According to r2SCAN+rVV10, the reaction O-H* + HfCp(NMe2)3 → O-Hf(C5H5)(NMe2)2* + HNMe2 (HfCp(NMe2)3 = (cyclopentadienyl)tris(dimethylamido)hafnium) at a full inhibitor layer of (dimethylamino)trimethylsilane (bound by SiMe3(NMe2) + H* → SiC3H9* + C2H7N; 2.5 per nm²) on a-HfO2 with a surface OH coverage of 6.7 per nm² (slab cell with a surface area of 1.19 nm²) (remark: not checked against measurements; a surface atom is drawn up, over an unknown barrier; one patch of a glass that a learned potential made; other bonds change too; the separated products may be too high) has a ΔE, separated reactants → separated products of 0.20 eV.